Task: estimate the r2SCAN result for S substituting for Se (SSe) (3-fold site) in a sheet of Bi₂Sb₂Se₃Te₃ (substitution level 1/6) (remark: doubtful).
Answer: ionisation energy 5.59 eV

Task: estimate the HSE06 result for Au₄Cu (100) (space group No. 87) (6.4-Å-thick slab).
Answer: work function Φ 4.73 eV

Q: What does rVV10 give for a 2D sheet of SrInBF₆ (space group No. 1) (N = 2 layers) (remark: doubtful)?
A: The electron affinity is 5.31 eV.

Q: What does HSE06 give for CaLaGaS4 (space group P21/m)?
A: The theoretical E_gap is 2.42 eV.

Task: estimate the HSE06 result for a neutral H interstitial in Ti2RuAl3 (space group P63/mmc) (36-atom cell, from the pure elements) (remark: doubtful: it includes the strain energy of another functional's geometry).
Answer: E_form -0.18 eV

Task: estimate the r2SCAN result for Ti₄RuPd (space group No. 123).
Answer: DOS near EF (about ±0.2 eV) 0.651 states/eV per atom

Q: What does PBEsol give for Sr₂PdZn (112̄0) (space group No. 160) (8.8-Å-thick slab)?
A: The work function Φ is 2.95 eV.

Q: What does r2SCAN give for Al substituting for In (12-fold site) in Ca3In4Ge2 (space group P31m) (1 in 12)?
A: The DOS near EF (about ±0.4 eV) is 0.340 states/eV per atom.